DFT results

Within HSE06, Zn2Hg2Se3Te [P3m1] (on the lattice of Cd2Hg2Se3Te) is found to have a calculated min. direct gap of 0.353 eV.
Within HSE06, Sr<sub>2</sub>LaNbO<sub>6</sub> [Fm-3m] is found to have a calculated min. direct gap of 4.557 eV.